DFT results

C6H14N2O10 (P-1, no. 2) by rVV10 => bulk modulus B_0 22 GPa
Ga3Al3N4As2 (P3m1) by LDA => density of states within about 0.4 eV of the Fermi energy 0.128 states/eV per atom
Cs2SnCl2At2 (I4/mmm, no. 139), at 1 GPa by HSE06 => calculated bandgap 1.96 eV
HfTiPt9In (I4/mmm, no. 139), at 4 GPa by PBEsol => volume per atom 15.3 Å3/atom
CuWS4 (P2/c, no. 13), at 6 GPa by OFR2 => density of states within about 0.4 eV of the Fermi energy 0.490 states/eV per atom
Co7Ga3 (C2/m, no. 12) by MACE-MPA-0 (machine-learned potential) => bulk modulus B_0 191 GPa
Hf7Te (Fm-3m, no. 225) by MACE-MPA-0 (machine-learned potential) => bulk modulus B_0 105 GPa
SnGe8C7 (P3m1, no. 156) by rev-vdW-DF2 => formation energy 0.71 eV atom⁻¹
AgBiTe2 (R-3m, no. 166), R-3m starting geometry by HSE06 (remark: doubtful: it includes the strain energy of another functional's geometry) => ΔE (vs. R3m phase) -118.2 meV atom⁻¹
C6H8Tl2O4 (P-1, no. 2) by r²SCAN+D3(BJ) => min. optical phonon freq. at Γ (imag. as negative) 42.74 cm-1, one-third of the trace of the high-frequency dielectric tensor 3.585, directionally averaged long-wavelength refractive index 1.893
ScAl2BP4 (Imm2, no. 44) by HSE06 => density of states within about 0.2 eV of the Fermi energy 0.159 states/eV per atom
VMn4Mo5 (P4/mmm, no. 123) by r2SCAN (remark: doubtful: a missing or small moment may come from starting with too little spin, or none) => formation energy 0.24 eV atom⁻¹
Hf3SSe5 (P31m, no. 157) by MACE-MPA-0+D3(BJ) (machine-learned potential) => bulk modulus B_0 36 GPa
B2 PuSb by HSE06 => density of states within about 0.2 eV of the Fermi energy 0.911 states/eV per atom, near-E_F spin polarization 4.36 %, largest single-site spin moment (m_max) 5.317 Bohr magnetons [measured: PuSb (Fm-3m): ordered moment = 0.63 μB (for Pu)]
V2NiRh (Cmcm), +3% uniaxial strain along [100] by PBEsol => volume per atom 12.5 Å3/atom
ScCoC (P42/mmc, no. 131), collinear AFM, moments changing sign from one (110) plane to the next by LDA (remark: doubtful) => largest single-site spin moment (m_max) 0.000 Bohr magnetons
Hf4Mo (R-3m, no. 166) by SG4 => min. optical phonon freq. at Γ (imag. as negative) 73.54 cm-1
NiGa2P3 (Cm) by PET-OMat-S (machine-learned potential) => polycrystalline shear modulus in the Voigt-Reuss-Hill approximation 20.57 GPa, E_Hill 56.84 GPa, Poisson's ratio (Voigt–Reuss–Hill average) 0.382, longitudinal sound velocity v_l (polycrystalline) 5.048 km s⁻¹, polycrystalline transverse sound velocity 2.210 km s⁻¹, θ_D from elastic constants 277.8 K
SbS2 (C2/m, no. 12) by rev-vdW-DF2 => calculated bandgap 0.64 eV
Ta5Cr2 (R-3m, no. 166), (0001) biaxial strain, ε_∥ = +1.5%, ε_⊥ = 0 by r2SCAN => density of states within about 0.2 eV of the Fermi energy 1.017 states/eV per atom, energy difference ΔE with respect to the unstrained lattice 10.31 meV atom⁻¹, mean in-plane stress (negative in compression) 6.588 GPa
RbMnC3N3 (Fm-3m) by MN15-L => magnetic moment 0.12 μ_B/atom
Ti2TaAl3 (Cmmm, no. 65) by vdW-DF3-opt2 (remark: doubtful: it includes the strain energy of another functional's geometry) => formation energy -0.36 eV atom⁻¹
Mg3Pd4Ga2 (P-3m1, no. 164), under biaxial strain of +1.2% in the (0001) plane by r2SCAN (remark: doubtful) => energy difference ΔE with respect to the unstrained lattice 3.305 meV atom⁻¹
PtO (P42/m, no. 84) by LDA => density of states within about 0.4 eV of the Fermi energy 0.380 states/eV per atom
LaFe2Ga (P63/mmc, no. 194), collinear AFM, moments changing sign from one (11-20) plane to the next by HSE06 (remark: doubtful: it includes the strain energy of another functional's geometry) => energy relative to the ferromagnetically initialized state 265.3 meV per Fe atom
OsTeSe (P2/m, no. 10) by PBEsol => volume per atom 20.6 Å3/atom
Nb7Ni6 (R-3m), at 10 GPa by PBEsol => volume per atom 13.4 Å3/atom
SrCuSeF (P4/nmm, no. 129) by LDA => formation energy -2.16 eV atom⁻¹
Zr2Ni4GaSb (P-3m1, no. 164), +1% strain applied along the [1-100] axis by r²SCAN+rVV10 => density of states within about 0.2 eV of the Fermi energy 0.509 states/eV per atom
KLaCl4 (P4/mmm, no. 123), in the unit cell of KLaBr4 by PBEsol => calculated E_g^dir 3.301 eV
Bi2Te3-type In2Te3 (R-3m, no. 166) by HISS+SOC => density of states within about 0.2 eV of the Fermi energy 0.180 states/eV per atom
Fe3As2O8 (P-1, no. 2), under biaxial strain of -2% in the (001) plane by HSE06 => volume per atom 12.6 Å3/atom